Simulation summary

In$_3$GaAl$_2$N$_6$ (space group P3m1) was studied in r2SCAN, where its unit-cell edge length a equals 3.327 Å, its unit-cell parameter c equals 16.41 Å, its density equals 5.831 g/cm^3 and its mean distance to the closest neighbouring atom equals 1.976 Å.
ordered La$_2$Se$_{1.5}$S$_{0.5}$Po (space group Cm) was studied in r2SCAN, where its average electron effective mass equals 0.63 m0.